am-InGaZnO<sub>4</sub>, O atom (neighbours Ga at 1.83 Å (which has 4 O), Ga at 1.89 Å (4 O), In at 2.16 Å (6 O)), pristine structure from quench run 5, 1 eV line broadening, absolute energy scale set by the measured peak of ZnO; r²SCAN with a full core hole (remark: such values missed their lab check; a learned potential made the glass); onset of the O K-edge absorption (where the cross-section reaches 0.25 Mb): 532.32 eV; centroid of the O K-edge absorption (over 528 to 548 eV): 538.57 eV; peak energy of the O K-edge absorption (1st of 4 peaks): 533.5 eV; peak energy of the O K-edge absorption (2nd of 4 peaks): 535.7 eV; peak energy of the O K-edge absorption (3rd of 4 peaks): 538.6 eV; peak energy of the O K-edge absorption (4th of 4 peaks): 546.4 eV